Simulation summary

Crystal, Symmetry, System, Theory, Valence band maximum below the vacuum level [eV]
(11-20)-oriented SiSn surface, P3m1, "4.3 Å slab, dangling bonds saturated with H", LDA, 5.10
(001)-oriented CaI2 surface, Pnnm, 11.4 Å thin film, PBEsol+D3(BJ), 5.80